DFT results

Compound, Space group, Case, Method, Volume [A^3/atom]
Al3NiPt, P3m1, at 12 GPa, GGA-PBEsol, 13.8